Q: What does DD-RSH-CAM give for Hf incorporated on the B sublattice (Hf(B)) in h-boron nitride (P6_3/mmc) (remark: this method missed its lab check)?
A: The upper limit of the stable charge-state range is 1 e and the minimum stable charge state is -2 e.

Q: What does scalar-relativistic Hartree-Fock give for the He–He pair (neutral atoms, isolated) (lowest-lying state found, measured from the free-atom dissociation limit) (remark: the same calculation in r2SCAN missed its lab check on noble gases' repulsion below 80 eV)?
A: The pair potential V(r) at r = 1.2 Å is 1.851 eV, the pair potential V(r) at r = 1.3 Å is 1.227 eV, the pair potential V(r) at r = 1.4 Å is 0.810 eV, the pair potential V(r) at r = 1.5 Å is 0.533 eV, the pair potential V(r) at r = 1.6 Å is 0.349 eV and the pair potential V(r) at r = 1.8 Å is 0.148 eV.

Q: What does HSE06+rVV10 on r2SCAN+rVV10 geometries give for one lead adatom on unsupported graphene with a 555–777 reconstructed divacancy (remark: the same calculation in r2SCAN+rVV10 missed its lab check)?
A: The adsorption energy at the most stable site, relative to the isolated atom (positive = bound) is 2.51 eV, the transition-state energy relative to the isolated atom, for passage through the sheet is 6.18 eV, the lowest-energy-site energy with respect to an adatom on the pristine monolayer is -2.05 eV and the energy of the penetration transition state referenced to the adatom on the pristine sheet is 6.64 eV.

Task: estimate the PBEsol (partly with r2SCAN force constants) + T-matrix and Boltzmann transport result for Bi on Ge's site in diamond-cubic Ge (Fd-3m) (charge +1, no free-carrier scattering, 1e20 defects/cm³) (remark: the same calculation in r2SCAN missed its lab check on dopants that give free carriers; the host's gap nearly or wholly closes in this functional).
Answer: thermal conductivity (lattice part, 200 K) 43.9 W m-1 K-1, thermal conductivity (lattice part, 400 K) 24.3 W m-1 K-1 and thermal conductivity (lattice part, 600 K) 16.6 W m-1 K-1

Task: estimate the HSE06 ΔSCF on r2SCAN+rVV10 geometries result for a surface Zn atom (bonded to 3 O, and to O of the adsorbate; 1.6 Å below the adsorbate-free surface's top heavy atom) beside intact adsorbed hexafluoroacetylacetone (enol) on bare non-crystalline InGaZnO4 (θ = 0.86 nm⁻²) (remark: its lab check passed, but had no case like this; one small patch, and a learned potential made the glass; its calibration, in a metal, may not carry over; at best metastable, as a reacted form is lower; a bond of the surface opens).
Answer: Zn 2p3/2 XPS binding energy referred to the vacuum level of the surface before adsorption and calibrated to a single measured peak 1027.44 eV

Q: What does rev-vdW-DF2//r2SCAN+rVV10 give for MoOF4 adsorbed on a full inhibitor layer of acetylacetone (enol) (bound by Hacac → C5H7O2* + ½ H2; 3.3 per nm²), less one molecule per cell, on clean (110) surface of molybdenum (lateral cell area: 1.54 nm²) (remark: not checked against measurements; its electronic state is in doubt)?
A: The energy of molecular adsorption, with negative values meaning bound is -2.61 eV.

Task: estimate the HSE06 on r2SCAN geometries result for a Zn atom (bonded to 4 O; 3.92 Å from the defect) at an O vacancy holding one H (charge +1; as H on metal; the missing O was bonded to 2 In and 1 Zn; nearest metals In at 2.0 Å, Zn at 2.1 Å, In at 2.2 Å, In at 3.1 Å and Zn at 3.7 Å) in amorphous ternary oxide containing indium and zinc in a mole ratio of 1 to 1 (remark: such values missed their lab check; a learned potential made the glass).
Answer: zinc-67 quadrupolar coupling C_Q 28.4 MHz

Task: estimate the transition-state theory on r2SCAN+rVV10 result for trimethoxy(phenyl)silane adsorbed on clean (110) surface of tungsten (1.13 nm² supercell, gas pressure 10 Pa) (remark: crowded by its periodic images).
Answer: log10 θeq of the intact molecule at 250 °C, neglecting reactions 0.0

Task: estimate the scalar-relativistic r2SCAN result for a free pair of neutral germanium and ruthenium atoms (lowest electronic state found, unrestricted calculation) (remark: spin-contaminated, so the true ground state's may differ).
Answer: net number of unpaired spins at a separation of 0.3 Å 0.00

Q: What does r2SCAN+rVV10 give for MeSH adsorbed on bare α-Al2O3(0001) (non-dissociative adsorption, θ = 0.73 nm⁻²)?
A: The deformation energy of the substrate is 0.26 eV, the E_def(adsorbate) is 0.01 eV, the interaction energy between the distorted adsorbate and distorted surface is -1.60 eV, the change in nonlocal dispersion energy on adsorption is -0.21 eV, the ΔZPE_ads is 0.06 eV and the maximum adsorbate vibrational wavenumber (harmonic approximation) is 3160 cm⁻¹.

Task: estimate the PBEsol ΔSCF on r2SCAN+rVV10 geometries result for an N atom (bonded to 2 C and Zr) of intact adsorbed Zr(NMe2)4 on bare Ru(0001) (coverage 0.99 per nm²) (remark: not checked against measurements; the hole is probably overscreened in this small cell; a charge-transfer final state, so the main line may lie higher).
Answer: N 1s binding energy shift relative to N bonded to 2 C and Zr in gas-phase Zr(NMe2)4, with the work function of the adsorbate-free surface added 0.17 eV

Q: What does B3LYP-D4/C-PCM give for the second intermediate minimum on the reaction profile for Si–N scission by HF2⁻ in the water-solvated silicon nitride model cluster Si(OH)3-NHSiF3 (3 further explicit waters, etchant at 1 mol/L, associative path; at this point: adduct)?
A: The r(Si–N_leaving) is 1.755 Å, the new Si–F bond length is 1.791 Å and the ∠(new bond, bond to LG) is 85 degrees.

Task: estimate the binary-encounter-Bethe (BEB) theory on Hartree-Fock orbitals with an ωB97M-V threshold result for gaseous BH2(NCO) (name: (isocyanato)borane) (remark: not checked against measurements).
Answer: electron-impact ionisation rate coefficient for Maxwellian electrons at kT = 2 eV 7.3e-17 m³/s, electron-impact ionisation rate coefficient for Maxwellian electrons at kT = 3 eV 7.3e-16 m³/s, electron-impact ionisation rate coefficient for Maxwellian electrons at kT = 5 eV 5.8e-15 m³/s and electron-impact ionisation rate coefficient for Maxwellian electrons at kT = 10 eV 3.6e-14 m³/s

Q: What does B2GP-PLYP-D3(BJ)//ωB97X-D3(BJ) give for the gas-phase EI fragmentation TaOBr2 + e⁻ → [TaOBr]⁺ + Br + 2e⁻ (remark: not checked against measurements)?
A: The thermochemical threshold at 0 K is 12.39 eV.

Task: estimate the DD-r2SCAN result for a single vacancy (Vac(Si)) in diamond cubic elemental silicon (N↑ − N↓ equivalent to 0 μB at q = +2 and 1 μB at q = +1) (remark: may be wrong, to judge by measurements).
Answer: (+2/+1) double donor level above the valence band 0.03 eV and (+2/+1) double donor level below the conduction band 1.12 eV

Q: What does r2SCAN ΔSCF on r2SCAN+rVV10 geometries give for a surface Zr atom (bonded to 6 O, and to N of the adsorbate; 1.2 Å below the adsorbate-free surface's top heavy atom) beside the adsorbed product of the step O-Hf(C5H5)(NMe2)2* + H2O → O-Hf(C5H5)(NMe2)(OH)* + HNMe2 (earlier: HfCp(NMe2)3 binds at O-H and loses NMe2 as HNMe2) on hydroxylated monoclinic ZrO2 (-111) facet with 4.5 μ-OH groups per nm² (θ = 0.75 nm⁻²) (remark: its lab check passed, but had no case like this; its calibration, in a metal, may not carry over; the product may have lower forms; less sure for a transition metal in a compound)?
A: The Zr 3d5/2 XPS binding energy referred to the vacuum level of the surface before adsorption and calibrated to a single measured peak is 186.28 eV.

Q: What does PBE0-D3(BJ)/SMD//B3LYP-D4 with no outer waters give for the aqueous conversion of [Bi(H2PO4)(H2O)7]²⁺ (square antiprismatic, singlet, ligand bound by 1 phosphoryl O, protonated at phosphoryl O ×2) to [Bi(H2PO4)(H2O)6]²⁺ (capped trigonal prismatic, singlet, ligand bound by 1 phosphoryl O, protonated at phosphoryl O ×2) (balanced by liquid water; ligand, in any protonation state: phosphate) (remark: not checked against measurements)?
A: The standard Gibbs energy difference (products − reactants) at 25 °C is 0.1 kJ/mol.

Q: What does LDA give for polar Pca2₁ Hf0.5Zr0.5O2 with cation-site fractions of 6.25% In and 6.25% Ta (all stresses relaxed to zero, one SQS model Hf14Zr14In2Ta2O64, homogeneous (not domain-wall) switching with polar and spacer layers swapped) (remark: not checked against measurements)?
A: The energy offset of the reversed-polarization state from the starting state, without dopant migration is 0.5 meV per formula unit and the Ps along c (ΔP/2) is 56.5 μC cm⁻².

Task: estimate the RPBE ΔSCF on r2SCAN+rVV10 geometries result for a surface Si atom (bonded to 4 Ni and Si, and to C of the adsorbate; 0.1 Å above the adsorbate-free surface's top heavy atom; one of 2 alike) beside intact adsorbed thiophene on NiSi(010) (clean surface, Pnma indexing, b = shortest axis) (θ = 0.89 nm⁻²) (remark: its lab check passed, but had no case like this; the thin slab distorts; the surface is metastable, as it has a lower form).
Answer: Si 2p3/2 core-level binding energy relative to EF (calibrated against one experimental peak) 99.44 eV and EB(Si 2p3/2) − EB(substrate Si 2p3/2) -0.23 eV

Q: What does r2SCAN+rVV10 give for the removal of one surface atom as GaF3(g) on hydroxylated β-Ga2O3(010), with 5.8 terminal OH and 5.8 bridging OH per nm², after replacing 2.9 OH per nm² by F (1.37 nm² cell) (remark: not checked against measurements; an upper bound)?
A: The removal energy at the easiest site found, with any ligands taken from the surface is 6.69 eV.

Q: What does ωB97M-V//ωB97X-D3(BJ) give for the gas-phase dissociation HfMeF2⁻ → HfF2⁻ + CH3 (remark: not checked against measurements)?
A: The dissociation energy at 0 K is 3.05 eV.

Q: What does harmonic transition-state theory on RPBE//rev-vdW-DF2 give for the reaction CuI* + Zn* → ZnI* + Cu* on Cu(111) (remark: no saddle, and the path may rise further)?
A: The common logarithm of the rate constant of the forward reaction in s⁻¹ per site, at 200 °C and unit coverages is 10.6, the common logarithm of the rate constant of the forward reaction in s⁻¹ per site, at 300 °C and unit coverages is 10.9, the common logarithm of the rate constant of the forward reaction in s⁻¹ per site, at 400 °C and unit coverages is 11.1 and the common logarithm of the rate constant of the back reaction in s⁻¹ per site, at 300 °C and unit coverages is 8.9.

Q: What does scalar-relativistic CCSD(T) give for a free pair of neutral gold and thallium atoms (lowest state identified, atoms colliding head-on, vs. initial relative kinetic energy) (remark: not checked against measurements)?
A: The apsis of the collision at 300 eV is 1.062 Å.

Task: estimate the LC-ωPBE-D3(BJ)/SMD//B3LYP-D4 result for the aqueous cleavage of the Si-N bond of Si(OSi(OH)3)(OH)2-NHSiH3 (a cluster model of nitride with silica on it) by OH⁻ (3 additional explicit water molecules, 1 M etchant, associative mechanism) (remark: this method missed its lab check; ωB97M-V's Si-N barriers are far below those from measured etch rates).
Answer: largest free energy barrier at 25 °C measured from the reactants or any preceding minimum 59.4 kJ/mol and log10 k (Eyring, per bond, k in s⁻¹, 25 °C, 1 M etchant) 2.4

Q: What does HSE06 give for Sn on Hf's site next to a vacancy of O in monoclinic HfO2 (P21/c) (on the O site with 3 Hf neighbours at a mean 2.08 Å, net spin 1 μB at charge +1 and 0 μB at charge 0) (remark: one charge is never the lowest (negative U))?
A: The offset ΔQ of the potential energy curve minima for charge states +1 and 0 is 4.70 amu^½ Å and the maximum ionic displacement between the +1 and 0 charge states is 0.38 Å.

Task: estimate the r2SCAN+rVV10+SOC result for an extra Se atom at an in-layer interstitial site of free-standing ML 2H-WSe2 at 2% tensile biaxial strain (remark: the same atoms are lower as another defect; such values missed their lab check).
Answer: (+1/0) donor level above the valence band 0.27 eV, (+1/0) donor level below the conduction band 0.90 eV, defect level ε(+1/0) with respect to the vacuum level -4.90 eV, (0/-1) acceptor level above the valence band 1.37 eV, (0/-1) acceptor level below the conduction band -0.20 eV and defect level ε(0/-1) with respect to the vacuum level -3.80 eV

Task: estimate the r2SCAN+rVV10 result for one Ni atom on free-standing monolayer 1H-MoS2 with O substituting both S atoms of one column (in its adsorbed configuration).
Answer: Bader charge of Ni 0.51 e, Ni magnetic moment (Hirshfeld) 0.00 μB, N↑ − N↓ 0 μB, closest Ni–O distance 2.02 Å, closest Ni–S distance 2.09 Å and closest Ni–Mo distance 2.42 Å

Task: estimate the RPBE//r2SCAN+rVV10 result for the etch step (*O)3Si(CH3) + HF(g) + HF(g) → (*O)2SiF(CH3) + *OH + HF(g) (HF breaking the Si-O back bond, with a second HF as the proton's relay) on amorphous SiO2 surface bearing 4.1 Si-CH3 groups per square nanometer (initial d(Si-O) = 1.61, 1.64, 1.66 Å and d(Si-C) = 1.84 Å at the reacting Si, 1.66 Å bond broken, cell area 1.45 nm²) (remark: not checked against measurements; may include the release of crowding strain; one patch of a glass that a learned potential made; one site of one small amorphous model).
Answer: reaction energy from separated reactants to separated products -1.69 eV and energy change on forming the adsorbed products from the separated reactants -1.78 eV

Task: estimate the PBEsol ΔSCF on r2SCAN+rVV10 geometries result for a Ga atom (bonded to 3 C) of gaseous tris(tert-butyl)gallium (Ga(tBu)3) (isolated molecule) (remark: its lab check passed, but lacked some of these elements).
Answer: XPS shift ΔEB of Ga 2p3/2 relative to Ga with 3 C neighbours in trimethylgallium vapour -0.70 eV

Task: estimate the r²SCAN result for a near-interface N dangling bond back-bonded to two Si and one Ga for Si3N4 on polar GaN faces (1.4 Å into the amorphous Si3N4 from interface 1, the Ga face, (0001), of GaN against Si3N4, total charge +1, reaction: N-H + H on an anion → bare N + H2) (remark: one path at one site in one model; only H's modes are counted; not checked against measurements).
Answer: zero-point vibrational energy (ZPVE) correction to the forward barrier height, with H -0.262 eV, ZPE correction to the forward barrier (D) -0.185 eV, ZPVE correction to the reverse reaction barrier with H -0.025 eV, zero-point correction to the reverse barrier with deuterium -0.018 eV, ZPE correction to the reaction energy (H) -0.237 eV and reaction-energy shift from zero-point motion for ²H -0.168 eV

Task: estimate the r²SCAN result for an O atom (bonded to 4 In; 2.75 Å from the defect) at an O vacancy holding two H (charge 0; as two H on metals; the missing O was bonded to 4 In; nearest metals In at 2.1 Å, In at 2.4 Å, In at 2.7 Å, In at 2.8 Å and In at 3.5 Å) in non-crystalline In2O3 (remark: such values missed their lab check; a learned potential made the glass; includes a lasting rearrangement of the glass).
Answer: ¹⁷O NMR quadrupolar coupling parameter C_Q 3.82 MHz and quadrupole asymmetry parameter η 0.60

Task: estimate the PBE0-D4//rev-vdW-DF2 result for solid Ga(C7H9N)Cl3 (C7H9N has SMILES Cc1cncc(C)c1) (P-1 molecular crystal with 2 formula units in the primitive unit cell) (remark: the same calculation in rev-vdW-DF2 missed its lab check on differences between like compounds; melting and decomposition are ignored; this method overstates metal-organics' vapor pressures, on average over tenfold; a very soft mode may overstate the entropy and pressure).
Answer: log10 vapour pressure (Pa) at 25 °C -3.7, log10 vapour pressure (Pa) at 100 °C 0.4, log10 vapour pressure (Pa) at 150 °C 2.3, log10 vapour pressure (Pa) at 200 °C 3.8 and temperature giving 1 Torr saturation vapor pressure over the solid 417 K